Calculated properties

tetragonal Fe₄PtPd₂Ni₃ [#99], (110) slab, 5.5 Å film | hybrid DFT (HSE06) | density of states within about 0.2 eV of the Fermi energy 0.278 states/eV per atom | spin polarization P close to the Fermi level -9.93 % | maximum atom-resolved spin moment 3.481 Bohr magnetons
HfB2, (10-11) film, about 15 Å thick, with Zr for the outermost Hf | N12 | density of states within about 0.2 eV of the Fermi energy 0.188 states/eV per atom